DFT results

| Compound | System | Theory | Remark | Result |
|---|---|---|---|---|
| SrRuO3/t-BaTiO3 (P4mm)/SrRuO3 (001) junction with SrO-terminated electrodes at zero bias (short circuit) | 17 cation planes thick, ending in TiO2, cubic perovskite SrRuO3 strained to fit the film, abrupt single-domain model, with Zr in place of all the outermost cations at its top interface | LDA on r2SCAN+rVV10 geometries | not checked against measurements; a band edge is near the Fermi level in r2SCAN+rVV10, so carriers may spill into the film | difference between the polarities in the two interfaces' mean electron barrier (polarized up minus down) 0.29 eV |
| short-circuited metal-insulator-metal stack (metal: Mo(110), insulator: wurtzite Al0.67Sc0.33N(0001)) | 8 cation planes thick, ordered alloy with zigzag chains of the rarer cation, bcc Mo strained to fit the film, abrupt single-domain model, with 1 N added for each outermost cation at its top interface | RPBE on r2SCAN+rVV10 geometries | not checked against measurements; an electrode reconstructed | difference between the polarities in the two interfaces' mean electron barrier (polarized up minus down) -0.12 eV; energy difference between the polarities (polarized up minus down) -1.78 J/m² |
| shorted FeCAP made of (111)-oriented Pca21 Hf0.5Zr0.5O2 and Ru(0001) electrodes | 6 cation planes thick, ordered alloy, hcp Ru strained to fit the film, abrupt single-domain model, polarization counted from cubic fluorite, with 1/2 F added for each outermost cation at its top interface | TASK on r2SCAN+rVV10 geometries | not checked against measurements | difference between the polarities in the two interfaces' mean electron barrier (polarized up minus down) 0.17 eV |
| short-circuited Pt(001)/PbTiO3(001)/Pt(001) capacitor with a tetragonal P4mm film | 17 cation planes thick, ending in PbO, fcc Pt strained to fit the film, abrupt single-domain model, with Sr in place of all the outermost cations at its top interface | LDA on r2SCAN+rVV10 geometries | not checked against measurements; carriers spilled into the film in r2SCAN+rVV10, so barriers and fields reflect a pinned band edge, not the interface | difference between the polarities in the two interfaces' mean electron barrier (polarized up minus down) -0.66 eV |
| shorted FeCAP made of (001)-oriented Pca21 Hf0.5Zr0.5O2 and Mo(110) electrodes | 8 cation planes thick, ordered alloy, bcc Mo strained to fit the film, abrupt single-domain model, polarization counted from cubic fluorite, with Ti in place of all the outermost cations at its top interface | PBEsol on r2SCAN+rVV10 geometries | not checked against measurements | difference between the polarities in the two interfaces' mean electron barrier (polarized up minus down) 0.43 eV; energy difference between the polarities (polarized up minus down) -0.57 J/m² |
| short-circuited V(001)/PbTiO3(001)/V(001) capacitor with a tetragonal P4mm film | 16 cation planes thick, ending in TiO2 below and PbO above, bcc V strained to fit the film, abrupt single-domain model | RPBE on r2SCAN+rVV10 geometries | not checked against measurements; the electrode is strained by up to 7.9%; carriers spilled into the film in r2SCAN+rVV10, so barriers and fields reflect a pinned band edge, not the interface; sensitive to the k-mesh | difference between the polarities in the two interfaces' mean electron barrier (polarized up minus down) 0.14 eV |
| short-circuited metal-insulator-metal stack (metal: Pt(111), insulator: wurtzite Al0.67Sc0.33N(0001)) | 8 cation planes thick, ordered alloy with zigzag chains of the rarer cation, fcc Pt strained to fit the film, abrupt single-domain model, with 1/3 N removed and 1/3 O added for each outermost cation at its top interface | r2SCAN+rVV10 | not checked against measurements | difference between the polarities in the two interfaces' mean electron barrier (polarized up minus down) -0.48 eV; energy difference between the polarities (polarized up minus down) 0.00 J/m²; voltage on the top electrode that makes both polarities equally stable (to first order) 0.00 V |
| short-circuited metal-insulator-metal stack (metal: Al(111), insulator: wurtzite Al0.67Sc0.33N(0001)) | 8 cation planes thick, ordered alloy with zigzag chains of the rarer cation, fcc Al strained to fit the film, abrupt single-domain model, with 1/3 F added for each outermost cation at its top interface | TASK on r2SCAN+rVV10 geometries | not checked against measurements; an electrode reconstructed | difference between the polarities in the two interfaces' mean electron barrier (polarized up minus down) -0.73 eV |
| a shorted capacitor of polar (Pca21) Hf0.5Zr0.5O2 (001) between Ti-ended TiN(111) electrodes | 8 cation planes thick, ordered alloy, rock-salt TiN strained to fit the film, abrupt single-domain model, polarization counted from cubic fluorite, with 1 O removed for each outermost cation at its top interface | TASK on r2SCAN+rVV10 geometries | not checked against measurements; a band edge is near the Fermi level in r2SCAN+rVV10, so carriers may spill into the film | difference between the polarities in the two interfaces' mean electron barrier (polarized up minus down) -0.48 eV |
| short-circuited Al(001)/KNbO3(001)/Al(001) capacitor with a tetragonal P4mm film | 16 cation planes thick, ending in NbO2 below and KO above, fcc Al strained to fit the film, abrupt single-domain model | RPBE on r2SCAN+rVV10 geometries | not checked against measurements; an electrode reconstructed; sensitive to the k-mesh; carriers spilled into the film in r2SCAN+rVV10, so barriers and fields reflect a pinned band edge, not the interface | difference between the polarities in the two interfaces' mean electron barrier (polarized up minus down) -0.13 eV |
| short-circuited Ir(001)/BaTiO3(001)/Ir(001) capacitor with a tetragonal P4mm film | 16 cation planes thick, ending in TiO2 below and BaO above, fcc Ir strained to fit the film, abrupt single-domain model | PBEsol on r2SCAN+rVV10 geometries | not checked against measurements; carriers spilled into the film in r2SCAN+rVV10, so barriers and fields reflect a pinned band edge, not the interface | difference between the polarities in the two interfaces' mean electron barrier (polarized up minus down) 0.71 eV |
| a shorted capacitor of tetragonal (P4mm) PbTiO3 (001) between SrO-ended SrRuO3(001) electrodes | 17 cation planes thick, ending in TiO2, cubic perovskite SrRuO3 strained to fit the film, abrupt single-domain model, with Zr in place of all the outermost cations at its top interface | LDA on r2SCAN+rVV10 geometries | not checked against measurements; sensitive to spin; a band edge is near the Fermi level in r2SCAN+rVV10, so carriers may spill into the film; carriers spilled into the film in r2SCAN+rVV10, so barriers and fields reflect a pinned band edge, not the interface | difference between the polarities in the two interfaces' mean electron barrier (polarized up minus down) 0.45 eV |
| shorted MIM structure with iridium-terminated IrAl(001) plates and a (001)-oriented P4mm PbTiO3 insulator | 16 cation planes thick, ending in TiO2 below and PbO above, CsCl-type IrAl strained to fit the film, abrupt single-domain model | RPBE on r2SCAN+rVV10 geometries | not checked against measurements; the electrode is strained by up to 8.3%; carriers spilled into the film in r2SCAN+rVV10, so barriers and fields reflect a pinned band edge, not the interface | difference between the polarities in the two interfaces' mean electron barrier (polarized up minus down) 0.47 eV |
| shorted FeCAP made of (001)-oriented Pca21 Hf0.5Zr0.5O2 and W(110) electrodes | single-domain ordered alloy 8 cation planes thick, atomically sharp interfaces, body-centered cubic tungsten strained to the film, polarization measured from cubic fluorite, top contact with 1/6 additional oxygen atoms per outermost cation | r2SCAN+rVV10 | not checked against measurements | difference between the polarities in the two interfaces' mean electron barrier (polarized up minus down) 0.00 eV; energy difference between the polarities (polarized up minus down) -0.05 J/m²; voltage on the top electrode that makes both polarities equally stable (to first order) 0.04 V |
| shorted MIM structure with ruthenium-terminated RuAl(001) plates and a (001)-oriented P4mm BaTiO3 insulator | 16 cation planes thick, ending in TiO2 below and BaO above, CsCl-type RuAl strained to fit the film, abrupt single-domain model | LDA on r2SCAN+rVV10 geometries | not checked against measurements; the electrode is strained by up to 5.9%; carriers spilled into the film in r2SCAN+rVV10, so barriers and fields reflect a pinned band edge, not the interface | difference between the polarities in the two interfaces' mean electron barrier (polarized up minus down) 0.24 eV |